Simulation summary

Crystal, System, Method, Surface energy [J/m2]
tetrataenite (FeNi), (201) surface, r²SCAN, 2.56